compound	case	functional	remark	initial-state Zn 1s binding energy relative to the average for zinc in the defect-free film [eV]	Zn 1s binding energy shift in the initial-state approximation, relative to the same atom without the defect [eV]
amorphous InGaZnO₄ with a low mass density of 4.75 g cm⁻³	Zn atom (bonded to 4 O; 3.06 Å from the defect) at an O vacancy holding one H (charge -1; as H on metal; the missing O was bonded to 1 In, 1 Ga and 1 Zn; nearest metals In at 1.7 Å, Zn at 1.8 Å, Ga at 2.3 Å, In at 3.7 Å and In at 4.2 Å)	DFT (r2SCAN)	not checked against measurements; a learned potential made the glass; metals trap two of the electrons, and in HSE06 such forms are almost never as stable as charge +1; without the cell's charged background, about 0.2 eV higher per unit of positive charge; with the core hole its sign may differ	-0.33	0.17